Computed values

- Zn3Ir2Hf3 in P-62m, No. 189: r2SCAN meta-GGA calculated E_g^SOC 0.00 eV
- Al3AuPdNiZr3 in P-6, No. 174: r2SCAN meta-GGA bulk modulus 146 GPa
- PuLa3Rb3O8 in R-3m, No. 166: r2SCAN+U 6d orbital population per Pu atom (occupied states) 1.4, barycentre of the filled part of the Pu 6d band referenced to the valence band edge E_v -2.93 eV, 5f orbital population per Pu atom (occupied states) 4.8, barycentre of the filled part of the Pu 5f band referenced to the valence band edge E_v -1.22 eV, 2p orbital population per O atom (occupied states) 4.9, barycentre of the filled part of the O 2p band referenced to the valence band edge E_v -2.21 eV
- C8H18Cl2Cu2S2 in P21/c: r2SCAN+rVV10 minimum carbon–hydrogen bond distance d_min 1.09 Å, minimum carbon–sulfur bond distance d_min 1.82 Å, minimum copper–sulfur bond distance d_min 2.24 Å, minimum copper–chlorine bond distance d_min 2.34 Å
- In6PtGe2O9 in Fm-3m, No. 225: r2SCAN meta-GGA bulk modulus 140 GPa
- Ga2In2La in I4/mmm, No. 139: r2SCAN meta-GGA plasma energy 5.27 eV, root-mean-square Fermi velocity 7.86 ×10⁵ m/s, ρλ 14.9 ×10⁻¹⁶ Ω m², min. plasma freq. 4.83 eV, ħω_p (max) 6.05 eV, ρλ product along the best axis 11.2 ×10⁻¹⁶ Ω m²
- Dy2SiAt2 in R-3m, No. 166: r2SCAN+rVV10 energy spacing of the two uppermost valence bands 0.00 eV
- TaRbN2 in I-42d, No. 122: r2SCAN meta-GGA mean atomic volume 19.6 Å3/atom
- PdSe6Cl2 in P21/c, No. 14: r2SCAN+rVV10 energy spacing of the two uppermost valence bands 0.00 eV
- C5HN7 in P21/c: HSE06 hybrid DFT calculated E_g 3.69 eV
- MoTaSe4 in P-6m2, No. 187: r2SCAN+rVV10 d ln μ/d ln V of the magnetic moment μ 1.49, bulk modulus (K) 38.5 GPa
- Sn2CoSc3 in Pnma, No. 62: r2SCAN meta-GGA Fermi-level DOS projected onto Sc 3d orbitals (per eV per Sc atom) 0.45, Fermi-level DOS projected onto Co 3d orbitals (per eV per Co atom) 0.54, Fermi-level DOS projected onto Sn 5s orbitals (per eV per Sn atom) 0.007, Fermi-level DOS projected onto Sn 5p orbitals (per eV per Sn atom) 0.17
- SrBa2F8 in C2/m, No. 12: r2SCAN shifted to the HSE06 gap calculated absorption threshold measured from the band-gap energy 0.08 eV, threshold energy for direct absorption of 10 per micrometer 3.22 eV, direct absorption coefficient at 589 nm 0.00 per μm, ideal PCE at 0.5 μm absorber thickness (direct transitions only) 4.1 %
- K5OIBr2 in Immm, No. 71: r2SCAN+rVV10 E_f -1.67 eV per atom
- PdLiH2F8 in P-1, No. 2: r2SCAN+rVV10 ΔE_hull 27 meV per atom, cohesive energy (E_coh) 3.19 eV per atom, mass density 3.48 g/cm^3
- Al2InRbCl8 in R-3, No. 148: r2SCAN+rVV10 minimum aluminum–chlorine bond distance d_min 2.14 Å, minimum indium–chlorine bond distance d_min 3.23 Å, minimum rubidium–chlorine bond distance d_min 3.41 Å